Ti-decorated Σ5 (210)[001] symmetric tilt GB in face-centred cubic Ir, 1.21 at/nm² of solute | DFT (PBEsol) (remark: the same calculation in r2SCAN missed its lab check) | segregation energy from its most stable site in bulk Ir (negative if bound) (most stable site): -0.12 eV
cubic BAs, Li interstitial (Liᵢ), defects of charge +1, ignoring scattering from mobile carriers | HSE06 (partly with r²SCAN force constants) + T-matrix and Boltzmann transport (remark: the same calculation in r2SCAN missed its lab check on dopants that give free carriers) | lattice thermal conductivity at 300 K (1e17 defects/cm³): 1610 W/(m K) | lattice thermal conductivity at 300 K (1e18 defects/cm³): 1510 W/(m K) | lattice thermal conductivity at 300 K (1e19 defects/cm³): 982 W/(m K) | lattice thermal conductivity at 300 K (1e20 defects/cm³): 347 W/(m K) | lattice thermal conductivity at 300 K (1e21 defects/cm³): 128 W/(m K)
amorphous In-Ga oxide (In:Ga = 3:1), In atom (with a share of the trapped electrons; neighbours O at 2.06, 2.13, 2.23 and 2.27 Å; nearest metal In at 2.71 Å; 2.03 Å from the defect) at an O vacancy holding one H (charge -1; as H on metal; the missing O was bonded to 2 In and 1 Ga; nearest metals In at 2.0 Å, In at 2.0 Å, In at 3.4 Å, In at 3.4 Å and In at 3.5 Å) | LAK ΔSCF on r²SCAN geometries (remark: not checked against measurements; a learned potential made the glass; metals trap two of the electrons, and in HSE06 such forms are almost never as stable as charge +1; without the cell's charged background, about 0.2 eV higher per unit of positive charge) | core-level In 3d binding-energy shift (relative to its element's mean in the defect-free film): -0.33 eV
GaN (space group P63mc) with 1.39% Ge occupancy of the Ga sites (6.1×10²⁰ Ge atoms per cm³), host at its undoped r2SCAN lattice constants, with an ordered array of neutral impurities | DFT (r2SCAN) (remark: not checked against measurements) | mean linear lattice strain if the cell were freed: 0.088 % | lattice strain along c if the cell were freed: 0.145 % | lattice strain perpendicular to c if the cell were freed: 0.060 % | linear lattice strain per dopant density: 1.45 Å³ | theoretical change in the band gap from the dopants' lattice strain alone: -0.021 eV
CuAl (C2/m), Al on Cu's site, site of multiplicity 4 and symmetry m, lowest such form found, cell with β = 125° | RPBE + dilute-defect thermodynamics with r²SCAN vibrations (remark: not checked against measurements) | log10 of the equilibrium concentration per lattice site at 400 °C (stoichiometric crystal): -4.1 | log10 of the equilibrium concentration per lattice site at 400 °C (0.2 at.% excess Al): -3.4 | log10 of the equilibrium concentration per lattice site at 400 °C (0.2 at.% excess Cu): -4.6
wurtzite AlN with Mg on 16.7% of the cation sites and Zr on 16.7% of the cation sites, stress-free, one quasi-random Al32Mg8Zr8N48 cell, lowest unconstrained path found for polarization reversal in 48 formula units | HSE06 on r²SCAN+rVV10 geometries | theoretical band gap (at the transition state): 2.9 eV
one Co atom on free-standing pristine monolayer 1H-WSe2, at 4% biaxial tension | r²SCAN+rVV10 (remark: this method missed its lab check) | binding energy (at its deepest site, against the free atom, positive if bound): 2.69 eV | energy relative to the free atom (at the transition state for passing through): -1.58 eV | energy relative to bulk Co (at its deepest site): 2.20 eV | energy relative to bulk Co (at the transition state for passing through): 3.31 eV
hexagonal La₂B₃Br (P6̄m2, No. 187), r2SCAN-relaxed structure | LAK | mean Fermi velocity: 2.50 ×10⁵ m/s
hexagonal MoP (P6̄m2, No. 187), freestanding NW (wire axis ∥ [21̄1̄0], D = 0.83 nm), 12 atoms per unit cell, composition Mo₆P₆ | PBEsol on rescaled r²SCAN geometries (remark: not checked against measurements) | excess energy over the bulk crystal (0 K): 1.126 eV/atom | excess energy per nominal surface area (0 K): 2.62 J/m²
amorphous Ga-Zn mixed oxide with a molar Ga-to-Zn ratio of 5:1, O atom (neighbours Ga at 1.84 Å (which has 4 O), Ga at 1.89 Å (5 O), Ga at 2.03 Å (5 O); H at 1.88 Å; 1.88 Å from the defect) at interstitial H (charge 0; as H on metal; nearest metals Ga at 2.0 Å, Ga at 2.4 Å, Ga at 2.9 Å, Ga at 3.0 Å and Ga at 3.0 Å) | HSE06 on r²SCAN geometries (remark: a learned potential made the glass; this form is never the stable one in HSE06) | net s spin on the atom (in its PAW sphere): 0.009 electrons | net p spin on the atom (in its PAW sphere): 0.107 electrons
bare RuAl(110) surface, surface Ru atom (bonded to 6 Al and 4 Ru, and to 2 C of the adsorbate; 0.2 Å above the adsorbate-free surface's top heavy atom) beside intact adsorbed C2H4, coverage 1.00 × 10¹⁴ cm⁻² | RPBE ΔSCF on r²SCAN+rVV10 geometries (remark: its lab check passed, but had no case like this; its calibration, in a metal, may not carry over) | core-level Ru 3d5/2 binding energy (from the Fermi level, calibrated to one measured line): 279.05 eV
monoclinic Ga₂O₃, Na interstitial (Naᵢ), lowest-energy structure on the migration pathway | DFT (r2SCAN) (remark: not checked against measurements) | relaxation volume (charge +1, Fermi level at the valence band top): 11.3 Å³ | relaxation volume (charge +1, Fermi level at the conduction band bottom): 18.6 Å³